Q: What does B3LYP-D4/C-PCM give for the second intermediate in the aqueous cleavage of the Si-N bond of Si(NH2)3-NH2 (a cluster model of silicon nitride) by OH⁻ with N(CH3)4⁺ (3 further explicit waters, etchant at 1 mol/L, its parts already together, associative path; at this point: adduct)?
A: The r(Si–N_leaving) is 2.219 Å, the interatomic distance between Si and O in the new bond is 1.710 Å and the angle θ between the newly formed bond and the bond to the leaving group (LG) is 178 deg.

Q: What does r2SCAN + transition-state theory with r2SCAN vibrations give for vanadium disilicide (P6<sub>2</sub>22) (no deviation from stoichiometry) (remark: this method missed its lab check on diffusion in compounds; leaves out a mechanism that could be faster; a lower path may exist; uses lower magnetic states in which it wasn't relaxed)?
A: The E<sub>a</sub> of V net-transport diffusivity (not tracer) at 300 °C, ⊥ c is 6.85 eV, the log10 D of V (D in cm²/s, net transport, not tracer) at 100 °C, perpendicular to the c axis is -91.3, the log10 D of V (D in cm²/s, net transport, not tracer) at 300 °C, perpendicular to the c axis is -59.0, the log10 D of V (D in cm²/s, net transport, not tracer) at 400 °C, perpendicular to the c axis is -50.1, the D<sub>0</sub> of V for net transport (not tracer), ⟂ c is 20 cm²/s and the activation volume for V diffusion perpendicular to the c axis, net transport rather than tracer is 1.34 atomic volumes.

Task: estimate the rev-vdW-DF2 result for the surface reaction of acac ligands with adsorbed NH<sub>3</sub> to adsorbed Hacac and NH<sub>2</sub> on Ru(10-15) (Hacac: acetylacetone (enol), acac: acetylacetonate) (remark: this method missed its lab check).
Answer: activation barrier with respect to the separately adsorbed reactants 0.91 eV

Task: estimate the r2SCAN on HSE06 geometries result for N on O's site in β-Ga2O3 (C2/m) (charge 0, spin 1/2, on the O site with 3 Ga at a mean 1.87 Å, about Cs symmetry, nucleus: N with 3 Ga at 1.88 to 1.96 Å, part of the defect and with the most spin) (remark: in a test radical the isotropic part was over 25% off the all-electron value).
Answer: isotropic ¹⁴N hfcc 61.6 MHz and axial part b of the ¹⁴N hyperfine interaction (A∥ = a<sub>iso</sub> + 2b) 41.1 MHz